Computed values

crystal & system & functional & remark & m_spin(coated FM slab) − m_spin(uncoated FM slab) [μB per molecule] \\
\hline
clean Ni(111) single-crystal surface & ordered monolayer of the thiol C12H10S (R-SH → RS* + ½ H2, R = biphenyl-4-yl), 3.21 × 10¹⁴ molecules/cm², 1 per cell & rev-vdW-DF2 & not checked against measurements; uncertain by about 0.2 μB & -0.7 \\